Computed values

hexagonal Al3MgLa2 (P63/mmc, No. 194) was studied in r2SCAN, where its average atomic basin volume of lanthanum from Bader analysis equals 24.9 Å³, its average atomic basin volume of magnesium from Bader analysis equals 8.0 Å³ and its average atomic basin volume of aluminum from Bader analysis equals 27.9 Å³.